{"compound": "Mg4 Pt4 Rh4 Sc1 Ti3", "space_group": "P-42m", "method": "PET-OMAD-S (machine-learned potential)", "remark": "doubtful: the cell and its end members may not have kept one structure", "ΔE_mix vs. P-42m MgScRhPt and P-42m MgTiRhPt [meV/atom]": 0.287}